Computed values

orthorhombic YMg4Cu [Cmmm], (110)-oriented surface
functional: RPBE
hydrogen adsorption energy calculated with the RPBE functional: -0.206 eV
adsorption energy of CO calculated with the RPBE functional: -0.59 eV
ΔE(*H) − ΔE(*CO) (GGA-RPBE): 0.39 eV

A15 Mo3Ir, (100)-oriented surface
functional: RPBE
hydrogen adsorption energy calculated with the RPBE functional: -0.58 eV
adsorption energy of OH calculated with the RPBE functional: -1.026 eV
ΔE(*H) − ΔE(*OH) (GGA-RPBE): 0.45 eV

Ti4GaSi7 [I-4m2], (116) surface
functional: RPBE
hydrogen adsorption energy calculated with the RPBE functional: -0.14 eV
adsorption energy of OH calculated with the RPBE functional: -0.911 eV
ΔE(*H) − ΔE(*OH) (GGA-RPBE): 0.77 eV

tetragonal Pd3Au5 [P-4m2], (112)-oriented surface
functional: RPBE
hydrogen adsorption energy calculated with the RPBE functional: -0.24 eV

tetragonal PaCu2Ga2 [P4/nmm], (112)-oriented surface
functional: RPBE
hydrogen adsorption energy calculated with the RPBE functional: -0.558 eV
adsorption energy of CO calculated with the RPBE functional: -1.06 eV
ΔE(*H) − ΔE(*CO) (GGA-RPBE): 0.50 eV

Mn3Pt5 [Cmmm], (221) surface
functional: RPBE
hydrogen adsorption energy calculated with the RPBE functional: -0.40 eV

Fe2Co2Ge [R-3m], (10-110) surface, slab: large
functional: RPBE
hydrogen adsorption energy calculated with the RPBE functional: -0.57 eV
nitrogen adsorption energy calculated with the RPBE functional: -0.81 eV
difference in energy of adsorption (H minus N) at the GGA-RPBE level: 0.236 eV

tetragonal Ti3CrPt12 [P4/mmm], (114)-oriented surface
functional: RPBE
hydrogen adsorption energy calculated with the RPBE functional: -0.44 eV
sulfur adsorption energy calculated with the RPBE functional: -1.624 eV
difference in energy of adsorption (H minus S) at the GGA-RPBE level: 1.19 eV

cubic ZrCu2Zn [Fm-3m], (110)-oriented surface
functional: RPBE
hydrogen adsorption energy calculated with the RPBE functional: -0.78 eV
adsorption energy of CH3 calculated with the RPBE functional: 0.30 eV
ΔE(*H) − ΔE(*CH3) (GGA-RPBE): -1.08 eV

wurtzite-derived zinc silicon nitride, (100)-oriented surface
functional: RPBE
hydrogen adsorption energy calculated with the RPBE functional: -0.75 eV

L12 Pd3Sn, (111)-oriented surface
functional: RPBE
hydrogen adsorption energy calculated with the RPBE functional: -0.518 eV
adsorption energy of CO calculated with the RPBE functional: -1.50 eV
ΔE(*H) − ΔE(*CO) (GGA-RPBE): 0.98 eV

hexagonal TmFe4B [P6/mmm], (0001)-oriented surface
functional: RPBE
hydrogen adsorption energy calculated with the RPBE functional: -0.75 eV
adsorption energy of OH calculated with the RPBE functional: -1.18 eV
ΔE(*H) − ΔE(*OH) (GGA-RPBE): 0.43 eV

orthorhombic CuAu [Imma], (1110)-oriented surface
functional: RPBE
hydrogen adsorption energy calculated with the RPBE functional: 0.05 eV
adsorption energy of OH calculated with the RPBE functional: 0.56 eV
ΔE(*H) − ΔE(*OH) (GGA-RPBE): -0.50 eV

δ-Pd2Al3 [P-3m1], (01-11)-oriented surface
functional: RPBE
hydrogen adsorption energy calculated with the RPBE functional: 0.109 eV
adsorption energy of CO calculated with the RPBE functional: -0.52 eV
ΔE(*H) − ΔE(*CO) (GGA-RPBE): 0.63 eV

rutile molybdenum dioxide, (110)-oriented surface
functional: RPBE
hydrogen adsorption energy calculated with the RPBE functional: -0.74 eV
adsorption energy of OH calculated with the RPBE functional: -0.737 eV
ΔE(*H) − ΔE(*OH) (GGA-RPBE): 0.00 eV

tetragonal SrMg6Sn2 [P4/mmm]
functional: RPBE
hydrogen adsorption energy calculated with the RPBE functional: 0.20 eV

SrPt2Zn4 [P42/mnm], (100) surface
functional: RPBE
hydrogen adsorption energy calculated with the RPBE functional: -0.02 eV

trigonal Ba2Au7Ga12 [P-3], (0001)-oriented surface
functional: RPBE
remark: relaxed again to a volume 8% larger than its try's
hydrogen adsorption energy calculated with the RPBE functional: 0.277 eV

B2 YIn [Pm-3m], (110)-oriented surface
functional: RPBE
hydrogen adsorption energy calculated with the RPBE functional: -0.57 eV

hexagonal TiPtAl [P63/mmc], (0001)-oriented surface
functional: RPBE
hydrogen adsorption energy calculated with the RPBE functional: -0.135 eV

Sr2Ge [Fm-3m], (111) surface
functional: RPBE
hydrogen adsorption energy calculated with the RPBE functional: 0.30 eV

WC-type zirconium monotelluride, (0001)-oriented surface
functional: RPBE
hydrogen adsorption energy calculated with the RPBE functional: -0.88 eV

tetragonal ordered Ni3Ge0.5Si0.5 [P4/mmm], (112)-oriented surface
functional: RPBE
hydrogen adsorption energy calculated with the RPBE functional: -0.76 eV
adsorption energy of OH calculated with the RPBE functional: 0.05 eV
ΔE(*H) − ΔE(*OH) (GGA-RPBE): -0.81 eV

Ta5Sb4 [I4/m], (110) surface
functional: RPBE
hydrogen adsorption energy calculated with the RPBE functional: -0.10 eV